When an atomically thin sheet of Hf4Zr2Se11S is calculated with DFT-r2SCAN (remark: doubtful: it includes the strain energy of another functional's geometry), the ΔE_mix vs. isostructural 2D Hf2ZrS6 and 2D Hf2ZrSe6 is -0.588 meV per atom. When an atomically thin sheet of Hf4Zr2Se7S5 is calculated with DFT-r2SCAN (remark: doubtful: it includes the strain energy of another functional's geometry), the ΔE_mix vs. isostructural 2D Hf2ZrS6 and 2D Hf2ZrSe6 is -0.598 meV per atom.